Computed values

ωB97X-D3(BJ) predicts that gaseous Mn(SiH3)(CO)5⁺ (doublet, cation of: pentacarbonyl(silyl)manganese) has a widest C–Mn–Si angle of 174 °.